Calculated properties

[PBEsol] Co substituting for Ni at the (111) twin boundary in MnP-type NiSi, 0.88 solute atoms per nm² (remark: not checked against measurements; the solute's site lies off the boundary plane): ΔE_seg, most stable site, referenced to the like site in bulk NiSi (negative for binding) = 0.05 eV